| formula | space group | system | method | remark | result |
|---|---|---|---|---|---|
| K2PdCl6 | Fm-3m | S substituting for Cl, 16.7% S | rSCAN | - | total magnetic moment per cell 1 Bohr magnetons; largest on-site spin moment 0.542 Bohr magnetons |
| alpha-CsCl | Pm-3m | neutral Cs vacancy, 32-atom cell | PBE+D3(BJ) | doubtful: the moment doesn't fit the electron count, so bands are partly filled on this k-mesh | total magnetic moment per cell 0.791 Bohr magnetons; largest on-site spin moment 0.056 Bohr magnetons |
| Rb2KAlF6 | Fm-3m | Hg substituting for K, 1 in 4 | GGA-PBEsol | - | total magnetic moment per cell 0.999 Bohr magnetons; largest on-site spin moment 0.467 Bohr magnetons |
| ZnSnO3 (zinc metastannate) | R32 | neutral Zn monovacancy (VZn), 40-site supercell | GGA-PBEsol | - | total magnetic moment per cell 2 Bohr magnetons; largest on-site spin moment 0.201 Bohr magnetons |
| KAuF4 (potassium tetrafluoroaurate) | I4/mcm | Se dopant on a F site (SeF), substitution level 1/16 | GGA-PBE | - | total magnetic moment per cell 1 Bohr magnetons; largest on-site spin moment 0.415 Bohr magnetons |
| F2HLi | R-3m | O dopant on a F site (OF), substitution level 1/16 | GGA-PBE | - | total magnetic moment per cell 1 Bohr magnetons |
| CsCl-type TlI | Pm-3m | neutral I vacancy, 32-atom cell | B3LYP | doubtful | total magnetic moment per cell 1 Bohr magnetons; largest on-site spin moment 0.016 Bohr magnetons |
| Bi2InSbTe6 | - | neutral Bi monovacancy (VBi) (site 2 of 2) in a sheet, 20-site supercell | PBE+D3 | doubtful: the moment doesn't fit the electron count, so bands are partly filled on this k-mesh | total magnetic moment per cell 0.851 Bohr magnetons; largest on-site spin moment 0.196 Bohr magnetons |
| B2 potassium chloride | Pm-3m | O dopant on a Cl site (OCl), substitution level 1/16 | GGA-PBEsol | - | total magnetic moment per cell 0.997 Bohr magnetons; largest on-site spin moment 0.722 Bohr magnetons |
| chalcopyrite BCuS2 | - | Be dopant on a B site (BeB), substitution level 1/8 | GGA-PBE | doubtful: the moment doesn't fit the electron count, so bands are partly filled on this k-mesh | total magnetic moment per cell 0.703 Bohr magnetons; largest on-site spin moment 0.048 Bohr magnetons |
| Ge2Si5 | Cm | neutral Ge vacancy (site 3 of 4), 42-atom cell | GGA-PBE | doubtful | total magnetic moment per cell 0.248 Bohr magnetons; largest on-site spin moment 0.028 Bohr magnetons |
| ordered PbS0.5Se0.5 | R-3m | P dopant on a S site (PS), 25% P-doped | MS2 | doubtful | total magnetic moment per cell 0.282 Bohr magnetons; largest on-site spin moment 0.037 Bohr magnetons |